Computed values

MgCd2Zn2Se5 (space group R3m), (11-20) surface, 6.2 Å film by r2SCAN+D3(BJ)-ATM -> EA 3.7 eV
Pd(111) slab, slab thickness = 13.4 Å by MEAM (force field) -> γ_surf 1.4 J/m^2; vs measured: Pd (fcc, Fm-3m): mean surface energy = 2.1 J/m²
K2PtTeSe (space group C2/m) by DFT-PBEsol -> cell volume per atom 29 A^3/atom
BaO4Pb3 (space group Pm) by WC (remark: doubtful: it includes the strain energy of another functional's geometry) -> mixing energy relative to PbO and BaO in the Pbcm structure -37.64 meV per atom
NaLuO2 (space group R-3m), (10-10) surface, 3.8 Å film by r2SCAN+rVV10 -> EA 2.6 eV
CaGa2PtRh(100) slab (space group P4/nmm), slab thickness = 4.2 Å by DFT-r2SCAN -> calculated E_gap 0.0 eV
LaNRh2Si2(100) slab (space group I4/mmm), slab thickness = 4.0 Å by DFT-HSE06 -> mean density of states in a window of roughly ±0.2 eV centred on EF 0.430 states/eV per atom
PdScSi, (11-20) slab, roughly 11 angstroms thick, using the ordered phase's crystallographic axes, outermost palladium atoms replaced by nickel by DFT-r2SCAN -> calculated E_gap 0.0 eV